DFT results

Task: estimate the r²SCAN result for a Ga vacancy with added H near the interface of amorphous HfO2 on amorphous InGa3Zn2O8 (3.0 Å into the amorphous InGa3Zn2O8 from interface 1) (remark: one site in one model; includes a wider rearrangement of the stack; not checked against measurements).
Answer: binding energy (positive if bound) relative to interstitial H 4.9 Å into the amorphous InGa3Zn2O8 (Fermi level at the CBM of amorphous InGa3Zn2O8) 0.71 eV